Simulation summary

Calculations on trigonal Ti<sub>3</sub>S<sub>2</sub>Se<sub>2</sub>Te<sub>2</sub> in P3m1, no. 156 with HSE06+D3(BJ) yield a heat of formation of -1.23 eV/atom.

With PBEsol, we obtain for rhombohedral CdZn<sub>3</sub>SnO<sub>6</sub> in R3m, no. 160 a heat of formation of -1.35 eV/atom.

Calculations on tetragonal CoGe<sub>2</sub> in I4/mcm, no. 140 with LDA yield a heat of formation of -0.24 eV/atom.

With rVV10, we obtain for Au2Bi2O2SSe in P4mm a heat of formation of -0.60 eV/atom.

Calculations on rhombohedral Cs<sub>3</sub>Ga<sub>3</sub>SbAs<sub>2</sub>H<sub>3</sub> in R3, no. 146 with r²SCAN yield a heat of formation of -0.46 eV/atom.

With PET-OMat-S (machine-learned potential), we obtain for monoclinic Ba<sub>4</sub>PI<sub>5</sub> in C2/m, no. 12 a heat of formation of -1.74 eV/atom.

With r2SCAN+rVV10, we obtain for Co4PtAl5 in P4/mmm (remark: doubtful: it includes the strain energy of another functional's geometry) a heat of formation of -0.64 eV/atom.

Calculations on cubic K<sub>2</sub>NaSb in F-43m, no. 216 with PET-OMat-S (machine-learned potential) yield a heat of formation of -0.39 eV/atom.

Calculations on trigonal ZrHfMo in P3m1, no. 156 with r2SCAN+rVV10 yield a heat of formation of 0.03 eV/atom.

With r2SCAN+rVV10, we obtain for TaNb2Ga in P4/mmm a heat of formation of -0.25 eV/atom.

With SOGGA, we obtain for Au2InSi3 in P-4m2 a heat of formation of 0.08 eV/atom.

Calculations on tetragonal Ti<sub>2</sub>Ge in I4/mcm, no. 140 with rev-vdW-DF2 yield a heat of formation of -0.53 eV/atom.

Calculations on InLa2 in Cmcm with optB86b-vdW (remark: doubtful: it includes the strain energy of another functional's geometry) yield a heat of formation of -0.35 eV/atom.

With HSE06, we obtain for hexagonal ZnTi<sub>5</sub> in P-6m2, no. 187 (remark: doubtful: it includes the strain energy of another functional's geometry) a heat of formation of 0.01 eV/atom.

Calculations on rhombohedral LuLaN<sub>2</sub> in R-3m, no. 166 with PBEsol yield a heat of formation of -1.57 eV/atom.

Calculations on tetragonal TaSi<sub>2</sub>C<sub>3</sub> in I-4m2, no. 119 with AM05 yield a heat of formation of 0.10 eV/atom.

Calculations on Hf2SnS5Te in P1 with r2SCAN+D3(BJ) yield a heat of formation of -1.27 eV/atom.

Calculations on triclinic AlZn<sub>2</sub>SbSO<sub>5</sub> in P1, no. 1 with MACE-MPA-0+D3(BJ) (machine-learned potential) yield a heat of formation of -1.71 eV/atom.

With LDA, we obtain for A15 Nb3Pt in Pm-3n a heat of formation of -0.43 eV/atom.

With r²SCAN, we obtain for monoclinic LaSc<sub>2</sub>In<sub>2</sub>N<sub>5</sub> in C2/m, no. 12 a heat of formation of -1.11 eV/atom.

Calculations on rhombohedral Ge<sub>4</sub>S<sub>7</sub>Te in R3m, no. 160 with PET-MAD-S 1.6 (machine-learned potential) yield a heat of formation of -0.21 eV/atom.

Calculations on hexagonal ZrAgCu in P-6m2, no. 187 with PBEsol yield a heat of formation of -0.11 eV/atom.

With r²SCAN, we obtain for triclinic Ca<sub>6</sub>AlGa<sub>3</sub>As<sub>8</sub> in P1, no. 1 a heat of formation of -1.06 eV/atom.

Calculations on cubic HfAuZn<sub>2</sub> in F-43m, no. 216 with TM yield a heat of formation of -0.27 eV/atom.

With optB88-vdW, we obtain for rhombohedral GeTe in R-3m, no. 166 (remark: doubtful: it includes the strain energy of another functional's geometry) a heat of formation of -0.11 eV/atom. As measured, GeTe (R3m) has a formation enthalpy of -33.5 kJ/mol.

Calculations on double perovskite Ca<sub>2</sub>LaTaO<sub>6</sub> with optB86b-vdW (remark: doubtful: it includes the strain energy of another functional's geometry) yield a heat of formation of -3.37 eV/atom.

Calculations on tetragonal CuCoP in P4/nmm, no. 129 with r²SCAN yield a heat of formation of -0.27 eV/atom.

With PBEsol, we obtain for orthorhombic Ga<sub>3</sub>AlNSb<sub>3</sub> in Pmm2, no. 25 a heat of formation of 0.10 eV/atom.

Calculations on hexagonal NbCuSn in P6<sub>3</sub>/mmc, no. 194 with HSE06 yield a heat of formation of -0.02 eV/atom.

With PBEsol, we obtain for orthorhombic InAlS<sub>2</sub> in Pnma, no. 62 a heat of formation of -0.74 eV/atom.

With r2SCAN+SOC, we obtain for tetragonal HfAu<sub>4</sub>Zn<sub>3</sub> in P4/mmm, no. 123 a heat of formation of -0.32 eV/atom.

Calculations on monoclinic NiFe<sub>5</sub> in P2/m, no. 10 with r²SCAN yield a heat of formation of 0.04 eV/atom.